Calculated properties

## I4/mcm RbN3(112) on Pnma CaZrO3(010)
r²SCAN+rVV10 results
ideal work of separation (W_sep): 0.897 J m⁻²
shortest film–substrate distance: 2.38 Å
interface dipole potential: -1.63 eV

## P213 PtAl(100) on Fd-3m HfW2(100)
r²SCAN+rVV10 results
ideal work of separation (W_sep): 3.75 J m⁻²
shortest film–substrate distance: 2.51 Å
contact potential difference Φ(PtAl) − Φ(HfW2): 0.634 eV

## YSe (100) [Fm-3m] on top of Sb2S3 (100) [Pnma]
r²SCAN+rVV10 results
remark: this method failed a lab check: work of separation
ideal work of separation (W_sep): 1.16 J m⁻²

## Fe (110) [Im-3m] on top of TiW (110) [Fd-3m] [bcc (110)], coincidence cell 3
r²SCAN+rVV10 results
ideal work of separation (W_sep): 4.89 J m⁻²
shortest film–substrate distance: 2.34 Å
contact potential difference Φ(Fe) − Φ(TiW): 0.0177 eV

## Fm-3m ZrN(100) on I4/mcm Zr2Si(001)
r²SCAN+rVV10 results
ideal work of separation (W_sep): 3.23 J m⁻²
shortest film–substrate distance: 2.22 Å
contact potential difference Φ(ZrN) − Φ(Zr2Si): -1.88 eV

## Al (111) [Fm-3m] on top of TlBiS2 (0001) [R-3m]
r²SCAN+rVV10 results
remark: this method failed a lab check: work of separation
ideal work of separation (W_sep): 0.355 J m⁻²

## NiGe (101) [Pnma] on top of CdSe (110) [F-43m]
r²SCAN+rVV10 results
remark: this method failed a lab check: work of separation
ideal work of separation (W_sep): 1.21 J m⁻²

## Cr2O3 (10-11) [R-3c] on top of Al2O3 (01-12) [R-3c], coincidence cell 3
r²SCAN+rVV10 results
ideal work of separation (W_sep): 1.85 J m⁻²
shortest film–substrate distance: 1.81 Å
interface dipole potential: 0.316 eV

## Y2SiO5 (11-1) [C2/c] on top of Ca2Ge (001) [Pnma]
r²SCAN+rVV10 results
ideal work of separation (W_sep): 1.25 J m⁻²
shortest film–substrate distance: 2.20 Å
interface dipole potential: -1.34 eV

## Fm-3m KCl(100) on P42/mnm SnO2(100), fit 2
r²SCAN+rVV10 results
ideal work of separation (W_sep): 0.313 J m⁻²
shortest film–substrate distance: 2.51 Å
interface dipole potential: -1.31 eV

## Cu (110) [Fm-3m] on top of Cu3TaS4 (110) [P-43m], coincidence cell 3
r²SCAN+rVV10 results
remark: this method failed a lab check: work of separation
ideal work of separation (W_sep): 1.37 J m⁻²

## P42/mnm IrO2(100) on Fdd2 Ag2O3(010)
r²SCAN+rVV10 results
remark: this method failed a lab check: work of separation
ideal work of separation (W_sep): 3.13 J m⁻²